MoxW1−xSe2 (x = 0.5)/WSSe van der Waals heterostructure
functional: r2SCAN+rVV10
binding energy per unit area: 17.67 meV Å⁻²
separation between the two sheets: 3.538 Å
interface dipole: 0.036 eV

MoSTe/WSeS van der Waals heterostructure
functional: r2SCAN+rVV10
binding energy per unit area: 18.01 meV Å⁻²
separation between the two sheets: 3.639 Å
interface dipole: -0.117 eV

ZnPS3 on WSe2
functional: r2SCAN+rVV10
binding energy per unit area: 15.64 meV Å⁻²
separation between the two sheets: 3.546 Å
interface dipole: -0.03 eV

GeSe/WSe2 van der Waals heterostructure
functional: r2SCAN+rVV10
binding energy per unit area: 19.87 meV Å⁻²
separation between the two sheets: 3.39 Å
interface dipole: 0.082 eV

InSe on phosphorene
functional: r2SCAN+rVV10
binding energy per unit area: 15.12 meV Å⁻²
separation between the two sheets: 3.474 Å
interface dipole: -0.039 eV

HfNI/MoSeS van der Waals heterostructure
functional: r2SCAN+rVV10
binding energy per unit area: 16.52 meV Å⁻²
separation between the two sheets: 3.549 Å
interface dipole: -0.13 eV

MoSe2/InSe van der Waals heterostructure
functional: r2SCAN+rVV10
binding energy per unit area: 14.18 meV Å⁻²
separation between the two sheets: 3.521 Å
interface dipole: -0.017 eV

ZrSe2/WTe2 van der Waals heterostructure
functional: r2SCAN+rVV10
remark: unreliable, as it has next to no gap
binding energy per unit area: 16.06 meV Å⁻²
separation between the two sheets: 3.61 Å
interface dipole: 0.232 eV

ZrSSe/HfSe2 van der Waals heterostructure
functional: r2SCAN+rVV10
binding energy per unit area: 13.82 meV Å⁻²
separation between the two sheets: 3.428 Å
interface dipole: 0.031 eV

MoxW1−xS2 (x = 0.75)/PtSeTe van der Waals heterostructure
functional: r2SCAN+rVV10
binding energy per unit area: 16.04 meV Å⁻²
separation between the two sheets: 3.61 Å
interface dipole: 0.104 eV

GeS/HfS2 van der Waals heterostructure
functional: r2SCAN+rVV10
binding energy per unit area: 16.24 meV Å⁻²
separation between the two sheets: 3.214 Å
interface dipole: -0.154 eV

ZrSe3 on GaS
functional: r2SCAN+rVV10
binding energy per unit area: 14.37 meV Å⁻²
separation between the two sheets: 3.509 Å
interface dipole: 0.015 eV

PbI2/MoxW1−xS2 (x = 0.25) van der Waals heterostructure
functional: r2SCAN+rVV10
binding energy per unit area: 11.83 meV Å⁻²
separation between the two sheets: 3.592 Å
interface dipole: -0.062 eV

PtSeTe/HfSeS van der Waals heterostructure
functional: r2SCAN+rVV10
remark: unreliable, as it has next to no gap
binding energy per unit area: 14.28 meV Å⁻²
separation between the two sheets: 3.564 Å
interface dipole: -0.133 eV

HfS2/SbI3 van der Waals heterostructure
functional: r2SCAN+rVV10
binding energy per unit area: 11.19 meV Å⁻²
separation between the two sheets: 3.543 Å
interface dipole: 0.079 eV

SnSe on MoS2
functional: r2SCAN+rVV10
binding energy per unit area: 20.85 meV Å⁻²
separation between the two sheets: 3.282 Å
interface dipole: -0.179 eV